Computed values

HSE06 predicts that the Zn_Ga–Cd_Ga center in Ga1 N1 (charge -1, spin 1/2, about C1 symmetry) has a net spin on all the Cd atoms of 0.04 electrons, a net spin on all the Ga atoms of -0.01 electrons, a net spin on all the N atoms of 0.95 electrons and a net spin on all the Zn atoms of 0.02 electrons.